DFT results

Task: estimate the scalar-relativistic MP2 result for an isolated neutral Si–Lu atom pair (lowest electronic state found, relative to the separate atoms) (remark: not checked against measurements).
Answer: interaction energy at a separation of 0.5 Å 1420.1 eV, interaction energy at a separation of 0.6 Å 773.1 eV, interaction energy at a separation of 0.7 Å 452.3 eV, interaction energy at a separation of 0.8 Å 282.3 eV, interaction energy at a separation of 0.9 Å 182.0 eV and interaction energy at a separation of 1 Å 117.1 eV

Q: What does rev-vdW-DF2 give for H₂ adsorbed on CO-precovered Mo(110) with 12.5 CO per nm² (1.12 nm² cell) (remark: this method missed its lab check on clean surfaces)?
A: The adsorption energy E_ads (negative = bound) is -0.04 eV.